Calculated properties

gas-phase electron-impact dissociative ionization Te(SH) + e⁻ → SH⁺ + Te + 2e⁻ by CCSD(T)//ωB97X-D3(BJ) (remark: not checked against measurements) → 0 K thermochemical limit for the reaction 12.53 eV
tetragonal P42/nmc phase of HfO<sub>2</sub> with La (6.25% of cation sites) and Al (6.25% of cation sites), charge-balanced by vacancies on 3.12% of the O sublattice, stress-free, one quasi-random Hf28La2Al2O62 cell by r²SCAN+rVV10 (remark: this method missed its lab check; the polar phase is strongly distorted; the tetragonal cell is distorted, and is tetragonal only on average) → ΔE relative to the polar Pca2_1 phase -44.9 meV per formula unit
KIn4 (I4/mmm), r2SCAN structure by HSE06 + Boltzmann transport with a constant mean free path (remark: the same calculation in r2SCAN missed its lab check; the mean Hall coefficient's sign depends on the scattering that is assumed; so anisotropic that a polycrystal's value can lie far from the mean) → ordinary Hall effect (OHE) coefficient in a weak a-axis magnetic field at 295 K (negative for electrons) 0.604 ×10⁻¹⁰ m³/C, ordinary weak-field Hall coefficient at 295 K with the field along the c axis (negative for electron-like carriers) 3.73 ×10⁻¹⁰ m³/C, low-field ordinary Hall constant at 295 K, averaged over field directions (positive if hole-like) 1.64 ×10⁻¹⁰ m³/C
single N-for-O substitution in an amorphous oxide with cation composition In:Ga:Zn = 2:2:1, charge 0, with N bonded to Ga at 1.86 Å, Ga at 1.89 Å, In at 2.16 Å by r²SCAN (remark: a learned potential made the glass) → atoms-in-molecules (AIM) charge on that nitrogen atom -1.19 e
Nb (niobium) (Im-3m), Si_Nb at the unstable stacking fault along the 1/2[1-11] slip path on (110) by r²SCAN (remark: not checked against measurements) → segregation energy at the site closest to the fault plane (negative = bound) -0.201 eV, change in fault energy per 1% of sites, estimated for a dilute random solid solution -3.1 mJ/m²
I + Re system (two neutral atoms in free space), lowest electronic state found, classical scattering by the repulsive part of the potential, Re striking I at rest, by laboratory energy by scalar-relativistic r²SCAN (remark: not checked against measurements) → nuclear stopping cross section at 247 eV 694 eV Å², nuclear stopping cross section at 740 eV 1350 eV Å², nuclear stopping cross section at 2467 eV 2570 eV Å², nuclear stopping cross section at 7402 eV 4330 eV Å²
ion-pair production in the gas phase (e + Ru(CO)<sub>3</sub> → CO⁺ + Ru(CO)<sub>2</sub>⁻ + e) by CCSD(T)//ωB97X-D3(BJ) (remark: not checked against measurements) → 0 K thermochemical limit for the reaction 14.24 eV
amorphous silicon oxycarbide with 9% C and no H (modelled as Si42C10O64), one Ne atom, at one cell's lowest site, centred 3.09 Å from the nearest atom of the undisturbed glass, closest contact Ne to O 3.10 Å by rev-vdW-DF2 on r²SCAN+rVV10 geometries (remark: not checked against measurements; the glass is a bond-switching model) → incorporation energy E<sub>inc</sub> (free-gas reference, negative means bound) -0.11 eV
diamond cubic silicon (Fd-3m), complex of a hydrogen interstitial and a nitrogen interstitial, charge 0, atom: Si with 4 Si at 2.32 to 2.37 Å, 3.1 Å from the defect by r²SCAN ΔSCF (remark: such values missed their lab check; one k-point can split like atoms by about 0.3 eV; the frozen core may make Si's shifts 10 to 20% too large) → Si 2p core-electron binding energy shift (ΔCEBE) relative to the pristine lattice -0.22 eV, initial-state contribution to the Si 2p core-level shift relative to the perfect crystal -0.21 eV, final-state contribution to the Si 2p core-level shift relative to the perfect crystal -0.01 eV
EtSH adsorbed on Si0.5Ge0.5(100)-(2×1), with one H on each dimer atom, coverage 0.82 per nm², intact by rev-vdW-DF2//r²SCAN+rVV10 (remark: not checked against measurements; one random arrangement of the alloy) → adsorption energy, negative when adsorption is favourable -0.27 eV
clean alpha-Al<sub>2</sub>O<sub>3</sub> (0001), reaction NH3 → NH2* + H* (dissociative adsorption), 1.37 nm² cell by ωB97M-V//r²SCAN+rVV10 (remark: not checked against measurements) → adsorption energy before reaction (negative if bound) -1.77 eV, ΔE<sub>rxn</sub> from the separated reactants to the product -0.91 eV, reaction energy relative to the separated reactants, product at the best site found -1.16 eV
amorphous SiO2, one triplet O2 molecule, at one cell's lowest site, centred 3.25 Å from the nearest atom of the undisturbed glass, closest contact O to O 3.23 Å by rev-vdW-DF2 on r²SCAN+rVV10 geometries (remark: not checked against measurements; a learned potential made the glass; the search can miss sites where the gas takes an electron or reacts) → incorporation energy E<sub>inc</sub> (free-gas reference, negative means bound) -0.28 eV
Pd + Sn system (two neutral atoms in free space), lowest electronic state found, head-on collision, by centre-of-mass energy by scalar-relativistic ωB97M-V (remark: not checked against measurements) → distance of closest approach r<sub>0</sub> at E = 1 eV 1.951 Å, distance of closest approach r<sub>0</sub> at E = 3 eV 1.864 Å, distance of closest approach r<sub>0</sub> at E = 10 eV 1.695 Å, distance of closest approach r<sub>0</sub> at E = 30 eV 1.485 Å, distance of closest approach r<sub>0</sub> at E = 100 eV 1.221 Å, distance of closest approach r<sub>0</sub> at E = 300 eV 0.966 Å
SiH<sub>3</sub>F adsorbate on the Si termination of hexagonal MoSi<sub>2</sub>(10-11) by r²SCAN+rVV10//rev-vdW-DF2 (remark: the same calculation in rev-vdW-DF2 missed its lab check) → surface binding energy of the adsorbate, E<sub>b</sub> (negative if bound) -0.26 eV, formation energy relative to HF(g), SiH<sub>4</sub>(g) and H<sub>2</sub>(g) -1.42 eV
ferroelectric lithium tantalate, carbon interstitial, with the pure elements as reservoirs by HSE06 (remark: a lower state may be missing; not checked against measurements) → E<sub>form</sub> at the VBM (q = -2) 14.27 eV
wurtzite Zn0.67Mg0.33O with Al on 12.5% of the cation sites and compensating vacancies on 6.25% of the cation sites, stress-free, one quasi-random Zn23Mg16Al6O48 cell by r²SCAN+rVV10 → average AIM (Bader) charge of Zn 1.28 e, average AIM (Bader) charge of Mg 1.74 e, average AIM (Bader) charge of Al 2.57 e, average AIM (Bader) charge of O -1.51 e
bare (0001)-oriented cobalt surface, ordered monolayer of the phosphonic acid C4H11O3P (R-PO(OH)2 → RPO3H* + ½ H2, R = butyl), 3.81 molecules per nm², 1 per cell by rev-vdW-DF2 (remark: this kind of calculation missed its lab check) → molecular layer thickness, taken as the vertical distance from the uncoated surface's top atom to the layer's top atom, H not counted 6.5 Å
Ru (P63/mmc), (30-31) surface, unreconstructed, terrace ending in a close pair of planes, vicinal to (10-10), lowest-energy edge termination in PBEsol, whose least coordinated atom is Ru with 8 neighbours by RPBE on rescaled PBEsol geometries (remark: not checked against measurements) → surface energy per unit area 2.77 J m⁻²
amorphous InGaO_x (In/Ga = 1/2), Ga atom (bonded to 4 O; 3.92 Å from the defect) at interstitial H (charge -1; as H on metal; nearest metals In at 1.8 Å, In at 2.0 Å, Ga at 2.8 Å, In at 3.0 Å and In at 3.6 Å) by LAK on r²SCAN geometries (remark: such values missed their lab check; a learned potential made the glass; usually not the lowest form at this charge; includes a lasting rearrangement of the glass) → ⁷¹Ga QCC (C_Q) -9.6 MHz
Ar + Zn system (two neutral atoms in free space), lowest electronic state found, classical scattering by the repulsive part of the potential, by centre-of-mass energy by scalar-relativistic LDA (remark: not checked against measurements) → transport cross-section σ<sub>tr</sub> at E = 100 eV 3.33 Å², transport cross-section σ<sub>tr</sub> at E = 300 eV 1.92 Å², transport cross-section σ<sub>tr</sub> at E = 1000 eV 1.01 Å², transport cross-section σ<sub>tr</sub> at E = 3000 eV 0.487 Å²
gaseous TeH(NMe2)⁺, doublet, cation of: (dimethylamido)hydridotellurium by ωB97X-D3(BJ) → ZPE correction 2.431 eV
N on O's site in amorphous In-Zn oxide (In:Zn = 1:1), at an O site originally bonded to Zn at 1.96 Å, In at 2.09 Å, In at 2.14 Å, Zn at 2.22 Å, Fermi level at the conduction band minimum, against ½N2 and ½O2 by HISS (remark: a learned potential made the glass; not checked against measurements, and a related check on crystals missed; one site in one model) → formation energy in charge state -1 4.16 eV
underdense amorphous InGaZnO<sub>4</sub> of density 5.24 g/cm³, O atom (bonded to 3 Zn; 3.44 Å from the defect) at an O vacancy (charge +2; the missing O was bonded to 1 In, 1 Ga and 1 Zn; nearest metals In at 1.8 Å, Zn at 2.1 Å, Ga at 2.5 Å, Zn at 2.8 Å and Zn at 3.1 Å) by LAK on r²SCAN geometries (remark: such values missed their lab check; a learned potential made the glass; includes a lasting rearrangement of the glass) → ¹⁷O quadrupolar coupling constant C_Q 4.85 MHz
gas-phase ligand exchange Ru(C2H5)Cp(CO)2 + SiCl4 → RuCpCl(CO)2 + SiCl3CH2CH3 by ωB97X-D3(BJ) → r(Ru–Cl) for the bond formed in the first product 2.37 Å, BO_Mayer(Ru–Cl) of the new bond in product 1 0.89, Hirshfeld charge of Ru in the first product 0.33 e, d(Si–C) of the new bond in the second product 1.84 Å, Mayer's bond order for the new silicon-carbon bond in the second-listed product 1.13, Hirshfeld partial charge q(Si) in the second product 0.36 e
amorphous phase of In-Ga-Zn-O with 10:1:1 cation stoichiometry, O atom (bonded to 4 In at 2.14 to 2.34 Å), defect-free, quenched sample 3 by r²SCAN (remark: such values missed their lab check; a learned potential made the glass) → ¹⁷O quadrupolar coupling constant C_Q 1.81 MHz, EFG asymmetry parameter η 0.28
Ga<sub>2</sub>O<sub>3</sub> with an amorphous structure, Ga atom (neighbours O at 1.83, 1.91, 1.97, 1.98 and 1.98 Å; nearest metal Ga at 2.72 Å; 4.62 Å from the defect) at an O vacancy (charge +1; the missing O was bonded to 3 Ga; nearest metals Ga at 1.7 Å, Ga at 2.1 Å, Ga at 2.4 Å, Ga at 2.6 Å and Ga at 3.3 Å) by LAK on r²SCAN geometries (remark: a learned potential made the glass; this form is never the stable one in HSE06) → s-orbital spin population in the atom's PAW sphere 0.002 electrons, α minus β p-electron population in the atom's PAW sphere 0.002 electrons, d-orbital spin population in the atom's PAW sphere 0.001 electrons
the gas-phase dissociative electron attachment e⁻ + Ti(CF3)Cl3 → TiCl3⁻ + CF3 by B2GP-PLYP-D3(BJ)//ωB97X-D3(BJ) (remark: not checked against measurements) → 0 K thermochemical limit for the reaction 0.09 eV
polar orthorhombic (Pca21) Hf0.5Zr0.5O2 with La on 6.25% of the cation sites and compensating vacancies on 1.56% of the O sites, (001) film at -2% biaxial strain, one quasi-random Hf15Zr15La2O63 cell by PBEsol (remark: not checked against measurements) → a lattice parameter 5.166 Å, b lattice parameter 4.959 Å, unit-cell edge c 5.174 Å
an isolated pair of neutral K and Ca atoms, lowest electronic state found, head-on collision, by centre-of-mass energy by scalar-relativistic MP2 (remark: not checked against measurements) → distance of closest approach r<sub>0</sub> at E = 1 eV 2.892 Å, distance of closest approach r<sub>0</sub> at E = 3 eV 2.309 Å, distance of closest approach r<sub>0</sub> at E = 10 eV 1.738 Å, distance of closest approach r<sub>0</sub> at E = 30 eV 1.364 Å, distance of closest approach r<sub>0</sub> at E = 100 eV 0.985 Å, distance of closest approach r<sub>0</sub> at E = 300 eV 0.727 Å
Cl-covered pseudomorphic Si<sub>0.75</sub>Ge<sub>0.25</sub>(001)-2×1 with the in-plane lattice of Si, film strain −1.0%, reaction H(g) + Cl* → HCl(g) (abstraction by a radical) at a surface Si atom, 2.36 nm² cell by RPBE//r²SCAN+rVV10 (remark: not checked against measurements; one random arrangement of the alloy) → adsorption energy before reaction (negative if bound) 0.08 eV, reaction energy ΔE, separated reactants → separated products -0.72 eV, energy change from separated reactants to products still adsorbed on the surface -0.72 eV, desorption energy of the gas-phase product -0.01 eV
Cu (copper) (Fm-3m), cleavage along a (111) plane decorated with H interstitials, 9.04 H per nm² or 1 per 2 primitive cells of the plane, neutral cell, cut between atomic planes 2.06 Å apart by r²SCAN → unrelaxed separation energy at an opening displacement of 0.25 Å 0.232 J m⁻², unrelaxed separation energy at an opening displacement of 0.45 Å 0.564 J m⁻², unrelaxed separation energy at an opening displacement of 0.65 Å 0.900 J m⁻², unrelaxed separation energy at an opening displacement of 0.9 Å 1.261 J m⁻², unrelaxed separation energy at an opening displacement of 1.4 Å 1.749 J m⁻², unrelaxed separation energy at an opening displacement of 2.2 Å 2.102 J m⁻²
interstitial hydrogen in amorphous indium zinc oxide (In:Zn = 1:2) by HISS + transition-state theory with r²SCAN prefactors (remark: a learned potential made the glass; the activation energy is too high, to judge by measurements) → inter-sample standard deviation of the diffusivity activation energy, charge state +1, between 100 and 400 °C 0.10 eV